cubic TiN(100)/cubic RbAu(110) stack; r2SCAN+rVV10; shortest film–substrate distance: 2.83 Å; interfacial dipole shift: 0.267 eV